compound; space group; case; functional; remark; result
a-Al₂O₃/a-InGaZnO₄ stack; -; "O atom (bonded to 1 Ga at 1.90 Å, 1 Zn at 1.97 Å and 2 In at 2.15 to 2.25 Å; 3.2 Å from the defect's centre; 7.0 Å into the amorphous InGaZnO4 from the other interface) at an O vacancy with added 2 H (charge +2; 6.8 Å into the amorphous InGaZnO4 from the interface) in a stack"; PBEsol ΔSCF on HSE06 geometries; "atoms' shifts narrowly missed their lab check; one small model of the interface; includes a wider rearrangement of the stack; atoms move off their sites"; "O 1s chemical shift from the average binding energy in the bulk-like region of the amorphous InGaZnO₄ in the absence of the defect 0.51 eV; O 1s binding energy shift due to initial-state effects, relative to the line averaged over the interior of the amorphous InGaZnO₄ before the defect is introduced 0.39 eV; final-state contribution to the O 1s core-level shift relative to the mean line inside defect-free amorphous InGaZnO₄ 0.12 eV"
adsorbed HBr on β-Si₃N₄(101̄0) with surface densities of 4.5 nm⁻² NH₂ and 4.5 nm⁻² NH; -; coverage 0.76 per nm², reacted: split into Br (unbound) and H (on N), 1 Br-H bond opened; ωB97M-V//r²SCAN+rVV10; "not checked against measurements; other products may be lower"; reactive adsorption energy E_ads vs. gas-phase adsorbate (more negative = stronger binding) -1.70 eV
molybdenum at the coincidence-lattice interface between the (111) face of Rh and the (001) face of TiN; -; 1 solute per 1.00 nm², 16:11 surface unit cell match, twist angle 4.3°, TiN strain 2.4% and -0.8%; RPBE; "not checked against measurements; an idealized interface, with no sites tried inside the TiN"; segregation energy at the most stable site, relative to a substitutional site in bulk Rh (negative = favorable segregation) -0.11 eV
Si vacancy near the interface of SiO₂ on the (112̄0) face of 4H-SiC; -; interface 1, 2.3 Å deep in SiC (4H polytype), site with C coordination number 4; HSE; "one site in one model; the defect moves or rebonds away from this site"; "integrated spin density in charge state -1 1 Bohr magnetons; R_min(C-C) across the vacancy (charge -1) 1.53 angstrom; largest Hirshfeld atomic magnetic moment, on C, in charge state -1 0.46 Bohr magnetons"
copper; Fm3̄m; randomly distributed substitutional Ir on Cu sites, 2.9 defects per 100 lattice sites, static lattice, directionally averaged; LDA + Kubo-Greenwood on PBEsol geometries; -; "residual electrical resistivity 14.0 micro-ohm cm; ρ_res/c (c = defect concentration) 4.9 μΩ cm per % of sites"
hexagonal gallium mononitride; -; indium-boron pair (In_Ga–B_Ga), charge +1, spin 1/2, about C1 symmetry, nucleus: N with 4 Ga at 1.95 Å, 2.98 Å from the atom with the most spin; r²SCAN on HSE06 geometries; in a test radical the isotropic part was over 25% off the all-electron value; "¹⁴N Fermi contact hyperfine constant 5.10 MHz; axial part b of the ¹⁴N hyperfine interaction (A∥ = a_iso + 2b) 2.86 MHz"
a-InGaO (In:Ga = 1:2); -; "Ga atom (bonded to 4 O; to 5 O without the defect; 2.89 Å from the defect) at an O vacancy holding one H (charge +1; as H on metal; the missing O was bonded to 3 Ga; nearest metals Ga at 1.6 Å, Ga at 2.8 Å, Ga at 2.9 Å, In at 3.1 Å and Ga at 3.5 Å)"; HSE06 on r²SCAN geometries; "such values missed their lab check; a learned potential made the glass; the sign means little, as η is near 1"; C_Q (e²qQ/h) of ⁷¹Ga -27.1 MHz
reaction MoHCp(CO)3* → MoH(cyclo[CCHCHCHCH])(CO)3* + H* on Mo(110) precovered with 9.1 CO per nm²; -; slab cell with a surface area of 1.75 nm²; RPBE//rev-vdW-DF2; "the barrier may be too high, as the path starts above the reactants' lowest state; a lower path, on which other bonds change too, may exist"; barrier height from the adsorbed reactant to the transition state 3.20 eV
(010)-oriented β-Ga₂O₃ with a hydroxylated surface, 5.8 terminal and 5.8 bridge-bonded OH per nm²; -; "reaction O-InCl2* + H2O → O-InCl(OH)* + HCl (co-reactant's ligand exchange; following O-H* + InCl3 → O-InCl2* + HCl; the grafted In is bonded to one O and two OH of the surface), in-plane supercell area 1.37 nm²"; r²SCAN+rVV10; not checked against measurements; "adsorption energy prior to reaction, negative for binding -0.91 eV; reaction energy ΔE, separated reactants → separated products 0.38 eV; E(adsorbed products) − E(separated reactants), before desorption 0.01 eV; energy needed to release the adsorbed product into the gas phase 0.37 eV"
single Ti adatom at a close-packed step on vicinal W(110); -; -; GGA-PBEsol; -; energy change for attachment to the step from the lower terrace, relative to the terrace site -0.755 eV
amorphous indium gallium zinc oxide with an atomic ratio of In:Ga:Zn = 2:3:1; -; "Ga atom (bonded to 5 O; to 4 O without the defect; 2.49 Å from the defect) at interstitial H (charge -1; as a hydroxyl; nearest metals In at 2.3 Å, Ga at 2.5 Å, Ga at 2.6 Å, Ga at 2.7 Å and Zn at 3.0 Å)"; r²SCAN; "not checked against measurements; a learned potential made the glass; metals trap two of the electrons, and in HSE06 such forms are almost never as stable as charge +1; includes a lasting rearrangement of the glass; without the cell's charged background, about 0.2 eV higher per unit of positive charge; with the core hole its sign may differ"; "initial-state ΔBE(Ga 1s) vs. the Ga mean in the defect-free film -0.07 eV; initial-state Ga 1s core-level binding energy shift relative to the same atom in the defect-free structure 0.00 eV"
amorphous In-Ga oxide (In:Ga = 1:1); -; nearest metal to an H on metal at interstitial H (charge -1); HSE06 on r²SCAN geometries; "such values missed their lab check, which had only other elements; a learned potential made the glass; some sites include a lasting rearrangement of the glass; most sites probably have a lower form"; "absolute value of C_Q(¹¹⁵In), averaged over 12 In-occupied sites 289 MHz; smallest absolute ¹¹⁵In quadrupole coupling constant C_Q among 12 sites where the atom is In 184 MHz; ¹¹⁵In C_Q magnitude (max. of 12 In sites) 467 MHz; 1σ scatter of absolute ¹¹⁵In C_Q values over 12 sites occupied by In 93 MHz; ¹¹⁵In quadrupole coupling constant magnitude C_Q averaged over the 4 sites where the ¹¹⁵In bonds to 4 O and 1 H 240 MHz; ¹¹⁵In quadrupole coupling constant magnitude C_Q averaged over the 6 sites where the ¹¹⁵In bonds to 5 O and 1 H 270 MHz"
4H-SiC(0001) surface with 1 ML OH (one per outermost Si atom); -; ordered monolayer of the silanetriol C12H25F3O3Si (O-H* + R-Si(OH)3 → O-Si(OH)2R* + H2O, R = 12,12,12-trifluorododecyl); r²SCAN+rVV10 on rev-vdW-DF2 geometries; "not checked against measurements; on the hexagonally stacked one of this polytype's two terraces; the silanes aren't cross-linked; a small difference, which magnifies errors"; "differential reaction energy per molecule from 3.49 to 4.07 molecules/nm² (negative = favorable) -1.5 eV; differential reaction energy per molecule from 4.07 to 4.88 molecules/nm² (negative = favorable) 2.9 eV"
hafnium(IV) carbide; Fm3̄m; under uniaxial tension along [110], all other stress components relaxed; r²SCAN; -; lowest vibrational frequency of a small supercell strained 15% in tension (rigid translations removed, imaginary shown as negative) 0.38 THz
clean rutile TiO₂(110) slab; -; ordered monolayer of the amine C10H6F17N (R-NH2 → RNH2*, R = 1H,1H,2H,2H-perfluorodecyl), 2.09 × 10¹⁴ molecules/cm², 2 per cell; r²SCAN+rVV10 on rev-vdW-DF2 geometries; "not checked against measurements; sensitive to the slab's thickness"; per-molecule reaction energy ΔEr (from the uncoated surface and gaseous reactant, ΔEr < 0 favorable) -2.33 eV
a-InZnO (In:Zn = 1:5); -; "O atom (bonded to 3 In and 1 Zn; 3.18 Å from the defect) at an O vacancy (charge +2; the missing O was bonded to 1 In and 3 Zn; nearest metals Zn at 2.0 Å, Zn at 2.2 Å, Zn at 2.5 Å, In at 2.6 Å and In at 3.3 Å)"; HSE06 on r²SCAN geometries; "such values missed their lab check; a learned potential made the glass"; ¹⁷O C_Q 3.29 MHz
non-crystalline InGaZnO₄; -; interstitial H (charge -1); r²SCAN; "not checked against measurements; a learned potential made the glass; with the core hole its sign may differ; some sites aren't minima in HSE06; some sites include a lasting rearrangement of the glass; most sites probably have a lower form"; scatter (1σ) of the initial-state O 1s binding-energy shift among 66 sites, each averaged over the O within 4 Å of the defect, relative to the same atoms without it 0.09 eV
rutile GeO2; P42/mnm; Au on Ge's site, in its lowest form at each charge; DD-r²SCAN; "the supercell may bias an open shell's anisotropy; not checked against measurements"; "sensitivity of the defect formation energy to biaxial tensile strain in the (001) plane, charge state -1, electron chemical potential at the VBM -207 meV/%; strain coefficient of the formation energy for uniaxial stress along [100], tension positive, charge state q = -1, EF = VBM -54 meV/%"
amorphous indium gallium zinc oxide with an atomic ratio of In:Ga:Zn = 10:1:1; -; O atom (of those within 4 Å) whose 1s level changes most at an O vacancy holding two H (charge 0); LAK ΔSCF on r²SCAN geometries; "not checked against measurements; a learned potential made the glass; some sites include a lasting rearrangement of the glass"; "average O 1s binding energy shift of 7 sites with respect to the O average in the defect-free film -0.04 eV; lowest of 7 site-resolved oxygen 1s binding-energy shifts, with the oxygen mean in the defect-free film taken as zero -0.70 eV; XPS binding-energy shift of O 1s from the oxygen average in the defect-free film (highest value among 7 sites) 0.36 eV; dispersion (1 s.d.) of oxygen 1s core-level shifts among 7 sites 0.35 eV"
the reaction Ru(cymene)(chd)* → Ru(cyclo[C(CH(CH3)2)CHCHC(CH2)CHCH])(chd)* + H* on Ru(0001) precovered with 7.5 O per nm²; -; 1.59 nm² cell, chd: 1,3-cyclohexadiene, cymene: p-cymene; harmonic transition-state theory on r²SCAN+rVV10//rev-vdW-DF2; "the same calculation in rev-vdW-DF2 missed its lab check on clean surfaces' barriers; includes a transfer of charge that depends on the cell, and is probably overstated; may be too fast, as any rise to the separated fragments isn't counted"; "log10 kf(200 °C) in s⁻¹ 8.0; log10 kf(300 °C) in s⁻¹ 8.8; log10 kf(400 °C) in s⁻¹ 9.3"
loss of H⁺ from the neutral complex [Sn(C₂H₆O₇P₂)(H₂O)₂] to give [Sn(C₂H₆O₇P₂)(OH)(H₂O)]⁻ in water; -; ligand, in any protonation state: 1-hydroxyethane-1,1-diphosphonate; r²SCAN-D4/SMD//B3LYP-D4 with 12 explicit outer waters; "the same calculation in ωB97M-V/SMD missed its lab check; the method's mean absolute error on like measurements is 2.6 log units"; −log Ka at 25 °C 2.6
O dangling bond (backed by one Si) with added H near the interface of amorphous SiO2 on monolayer MoS2; -; at a depth of 0.7 Å in amorphous SiO₂ from interface 2; r²SCAN+rVV10; "one site in one model; includes a wider rearrangement of the stack; the defect moves or rebonds away from this site; a lower structure may be missing; the same calculation in HSE06 missed its lab check"; binding energy (positive if bound) relative to interstitial H 5.1 Å into the amorphous SiO2 (Fermi level at the VBM of monolayer MoS2) 2.15 eV
amorphous In-Ga-Zn oxide (In:Ga:Zn = 2:1:1); -; "H atom (of a hydroxyl; nearest O at 0.966 and 2.12 Å; its O has In at 2.12 Å (which has 6 O), In at 2.12 Å (6 O)) at interstitial H (charge +1; as a hydroxyl; nearest metals In at 2.5 Å, In at 2.5 Å, Ga at 2.5 Å, Ga at 2.5 Å and In at 2.9 Å)"; LAK on r²SCAN geometries; "such values missed their lab check, which had only other elements; a learned potential made the glass"; "C_Q(²H) 0.294 MHz; quadrupolar asymmetry parameter ηQ 0.03"
amorphous In-Ga-Zn oxide (In:Ga:Zn = 3:2:1); -; "O atom (bonded to 2 In and 2 Zn; 3.90 Å from the defect) at interstitial H (charge +1; as a hydroxyl; nearest metals Ga at 2.4 Å, Zn at 2.7 Å, In at 2.7 Å, Ga at 2.8 Å and In at 3.2 Å)"; r²SCAN; "such values missed their lab check; a learned potential made the glass"; "¹⁷O C_Q -1.55 MHz; quadrupolar asymmetry parameter ηQ 0.64"
bare Pt(111); -; As atom (bonded to 3 Pt of the surface) of reacted AsH3 (split into As (on Pt) and 3 × H (on Pt)), coverage 0.94 per nm²; PBEsol ΔSCF on r²SCAN+rVV10 geometries; "its lab check passed, but had no case like this; its calibration, in a metal, may not carry over; other products may be lower"; BE(As 3d5/2) relative to the Fermi edge with single-line experimental calibration 41.12 eV
Mo(CO)6 adsorbed on hydroxylated wurtzite ZnO(0001), with 5.6 bridging OH per nm²; -; coverage 0.92 per nm², intact; RPBE-D3//r²SCAN+rVV10; "not checked against measurements; the slab has an unscreened polarization field; a bond of the surface opens"; adsorption energy E_ads (negative = exothermic) -1.12 eV
OsAl; Pm3̄m; zirconium replacing aluminum (Zr_Al), Δμi ≤ 0 and vacancy E_f ≥ 0 as the only bounds on the rich limits, no limits from other compounds; PBEsol on r²SCAN geometries; not checked against measurements; "solution energy of Zr under Os-rich conditions, relative to bulk Zr -0.82 eV; solution energy of Zr under Al-rich conditions, relative to bulk Zr -0.12 eV"
OH adsorbate on α-quartz SiO₂(101̄0), vicinal silanol density 7.6 nm⁻²; -; 0.76 intact molecules per nm²; ωB97M-V//r²SCAN+rVV10; the same calculation in r2SCAN+rVV10 missed its lab check; adsorption energy E_ads (negative = exothermic) -0.34 eV
step MoI₄* + SiI₃* → MoI₃* + SiI₄* on the Si-terminated (101̄1) facet of hexagonal MoSi₂; -; -; RPBE//rev-vdW-DF2; "the surface itself rearranges; an adsorbate has partly split"; activation energy Ea (reference: reactants adsorbed separately) 1.27 eV
glassy La₂Si₂O₇; -; one Ar atom, static structure, most stable location in one simulation box, center-to-nearest-atom distance in undisturbed glass: 2.89 Å, shortest contact: Ar···O 2.99 Å; r²SCAN+rVV10; a learned potential made the glass; "q_Bader(Ar) -0.02 e; largest atomic displacement u_max (glass atoms only) 0.16 angstrom; glass deformation energy E_def 0.05 eV"
transition state for diffusion of N into the Al-terminated γ-TiAl(110) surface; -; indices of the four-atom cell, the most weakly bound atom of an adsorbed layer of 4.4 N atoms/nm² (3 per cell), with the others left on the surface, between its most stable site up to 2.15 Å deep and that 2.15 to 5 Å deep; rev-vdW-DF2; -; "h_N above the clean-surface top atomic plane -1.97 angstrom; closest nitrogen–aluminum contact distance 1.87 angstrom; closest nitrogen–titanium contact distance 1.98 angstrom; d(N–N) to the nearest other atom of the adlayer 2.81 angstrom; q_Bader(N) -2.17 e"
monoclinic hafnium(IV) oxide; -; vacancy-nitrogen pair (V_O–N_O), O sites: CN = 4 to Hf, d_avg = 2.20 Å, and CN = 3 to Hf, d_avg = 2.08 Å, M = 0 μB (q = +1), 1 μB (q = 0); HSE; such values missed their lab check; "reorganization energy in charge state +1, from the optimized geometry of charge state 0 1.20 eV; electron–phonon coupling strength (Huang–Rhys factor) in charge state +1, from the geometry of charge state 0 39; effective phonon energy at charge +1, +1/0 configuration coordinate 25 meV; reorganization energy in charge state 0, from the optimized geometry of charge state +1 1.15 eV; electron–phonon coupling strength (Huang–Rhys factor) in charge state 0, from the geometry of charge state +1 38; effective phonon energy at charge 0, +1/0 configuration coordinate 25 meV"